triclinic SnGe<sub>5</sub>SeTe<sub>5</sub> (P1), Cu at the Sn position (CuSn), 1-in-4 replacement / HSE (remark: doubtful: it includes the strain energy of another functional's geometry) / substitution energy 0.5 eV
orthorhombic VWGeSi<sub>3</sub> (Amm2), Hf at the W position (Hf<sub>W</sub>), 1-in-6 replacement / r2SCAN-L (remark: doubtful: it includes the strain energy of another functional's geometry) / substitution energy 0.2 eV
monoclinic Al<sub>6</sub>AsSb<sub>5</sub> (C2), Sn at the Sb position (SnSb) (site 2 of 3), 1-in-20 replacement / BEEF-vdW (remark: doubtful: it includes the strain energy of another functional's geometry) / substitution energy 1.1 eV
triclinic InHS (P-1), As at the S position (AsS), 1-in-8 replacement / r2SCAN+D4 / substitution energy 2.1 eV
low-temperature orthorhombic lanthanum cuprate, Pb at the La position (PbLa), 1-in-8 replacement / DFT-LDA (remark: doubtful: it includes the strain energy of another functional's geometry) / substitution energy 6.1 eV
orthorhombic HfZr<sub>6</sub>C<sub>2</sub>N<sub>5</sub> (Imm2), B at the C position (BC) (next to 2 Hf and 4 Zr), 1-in-4 replacement / HSE (remark: doubtful: it includes the strain energy of another functional's geometry) / substitution energy 0.8 eV
La2Ni2GeAs (P-6m2), Ca substituting for La, 1 in 8 / HSE (remark: doubtful: it includes the strain energy of another functional's geometry) / substitution energy 1.1 eV
triclinic ordered Sn<sub>0.5</sub>Ge<sub>0.5</sub>S<sub>0.25</sub>Se<sub>1.75</sub> (P1), Cl at the Se position (ClSe) (site 6 of 7), 1-in-14 replacement / r2SCAN-L (remark: doubtful: it includes the strain energy of another functional's geometry) / substitution energy -0.9 eV
tetragonal Sc<sub>2</sub>SbTe (P4/mmm), Se at the Te position (SeTe), 1-in-8 replacement / r²SCAN / substitution energy -0.9 eV
zinc-blende aluminum antimonide, Hf at the Al position (HfAl), 1-in-27 replacement / GGA-PBEsol (remark: doubtful) / substitution energy 1.7 eV
hexagonal Ba<sub>4</sub>CaAl<sub>5</sub>Sn (P-6m2), Pb at the Sn position (PbSn), 1-in-4 replacement / r2SCAN+rVV10 / substitution energy 0.1 eV
trigonal La<sub>2</sub>Y<sub>2</sub>Lu<sub>2</sub>O<sub>9</sub> (P-3m1), Hf at the Y position (HfY), 1-in-6 replacement / SCAN+rVV10 (remark: doubtful: it includes the strain energy of another functional's geometry) / substitution energy 1.7 eV
tetragonal ScGeTaO<sub>6</sub> (P4<sub>2</sub>nm), Ti at the Sc position (TiSc), 1-in-4 replacement / SCAN+rVV10 (remark: doubtful: it includes the strain energy of another functional's geometry) / substitution energy 1.5 eV
rhombohedral bismuth selenide (R-3m), I at the Se position (ISe) (3-fold site), 1-in-21 replacement / rVV10 (remark: doubtful) / substitution energy -0.2 eV
triclinic BaZnP<sub>2</sub>O<sub>7</sub> (barium zinc pyrophosphate) (P-1), Sb at the Zn position (SbZn), 1-in-4 replacement / r²SCAN / substitution energy 3.5 eV
orthorhombic ordered Zr<sub>0.5</sub>Ti<sub>0.5</sub>TaN<sub>2</sub> (Pmm2), Nb at the Zr position (NbZr), -1% biaxial strain in the (001) plane (indexed on the ordered cell), 1 in 4 / PET-MAD-S 1.6 (machine-learned potential) / substitution energy 1.1 eV